NaAlS2 (R-3m), cell parameters taken from AgAlS2
functional: r²SCAN
computed energy band gap: 2.1 eV

Mg2Ge5ZnO8 (P4mm), under 1 GPa
functional: r2SCAN+rVV10
strong-absorption onset (α = 10 μm⁻¹): 3.003 eV
reflectivity at 589 nm: 21.30 %
RI at 589 nm: 2.707
Im(ñ) at 589 nm: 0.133
RI at 193 nm: 1.691
Im(ñ) at 193 nm: 1.251

ZrTa2Mo2C5 (C2/m)
functional: MVS
N(E) within ~0.2 eV of EF: 0.218 states/eV per atom

C4H4N8 (P21/c), at 1.5 GPa
functional: r2SCAN+D3(BJ)
CBM effective mass: 1.46 m_e